Calculations on a (010) slab of orthorhombic Sr2Cu (space group Pnma, #62) (8.6 Å thick) with HISS yield an electron work function of 2.71 eV.
Calculations on antimony incorporated on the sulfur sublattice (Sb_{S}) (next to 2 Ac, 1 La and 3 Rb) in monoclinic Rb2AcLaS4 (space group P2/m, #10) (sublattice concentration 1/16) with HSE06 yield a calculated largest spacing between adjacent energy levels near the Fermi level of 1.360 eV, a calculated gap between the highest occupied and lowest unoccupied levels of 0.979 eV, a net magnetic moment of the simulation cell (spin only) of 1 μ_B and a maximum site-projected spin moment of 0.545 μ_B.
With v2-sregTM, we obtain for W substituting for Mo in V3Mo (space group Fm-3m) (1 in 8) a density of states N(E) averaged over approximately E_F ± 0.4 eV of 1.402 states/eV per atom.
With PBEsol, we obtain for monoclinic Sr2YAgSe4 (space group P2/m, #10) a polycrystalline shear wave velocity of 2.155 km/s and a Θ_D (elastic) of 241.1 K.
Calculations on In6P3As2Sb (space group P1) with HSE06 yield a calculated largest spacing between adjacent energy levels near the Fermi level of 0.665 eV and a calculated gap between the highest occupied and lowest unoccupied levels of 0.665 eV.
Calculations on a sheet of WO2F2 with HSE06 yield a conduction band minimum below the vacuum level of 9.11 eV.
Calculations on a (001) slab of tetragonal YScN2 (space group I4_1/amd, #141) (9.3 Å thick) with HSE06 yield a surface energy σ of 1.12 J/m^2.
Calculations on a slab model of the (100) surface of CaFeNiAs2 (ca. 8 Å thick, outermost arsenic exchanged for antimony) with HSE06 (remark: doubtful) yield an electron work function of 4.07 eV.